crystal; system; method; Cr–C distance to the 4 nearest C neighbors [Å]; longitudinal force constant ΦL(Cr–C) for the 4 C atoms nearest to Cr [eV/Å²]; Cr–Si distance to the 6 nearest Si neighbors [Å]; longitudinal force constant ΦL(Cr–Si) for the 6 Si atoms nearest to Cr [eV/Å²]
zinc-blende SiC; interstitial Cr, defect charge +1, spin magnetic moment 5 μB; r²SCAN; 1.98; 13.0; 2.33; 7.5